DFT results

Formula  Symmetry  Case  Method  Result
Co₃NiAl₄  P3m1  -  rVV10  density of states within about 0.2 eV of the Fermi energy 0.915 states/eV per atom; spin polarisation near the Fermi level -39.82 %; arithmetic mean of the Voigt and Reuss shear moduli 46.29 GPa; polycrystalline Young's modulus (Hill) 123.9 GPa; elastic stiffness constant C11 198.1 GPa; elastic stiffness constant C12 96.79 GPa
zinc-blende SiSn  -  +0.75% (111) biaxial strain  GW (G0W0@r2SCAN)  computed band gap 0.9 eV